Simulation summary

| Compound | Symmetry | System | Method | Remark | Result |
|---|---|---|---|---|---|
| ordered ReSe₁.₅S₀.₅ | - | 2D form | PBE | doubtful | work function 4.43 eV |
| Au-Cu-Sn compound AuCuSn₂ | P3̄m1 | [0001] axis strained uniaxially by -3% | LDA | doubtful | energy relative to the unstrained cell 10.03 meV/atom |